formula, space group, system, method, E_surf [J m-2]
Bi2SbSe, R-3m, (10-14) surface plane, r2SCAN+rVV10, 0.4
GdNiSi2, Cmcm, (131) surface plane, r2SCAN meta-GGA, 1.4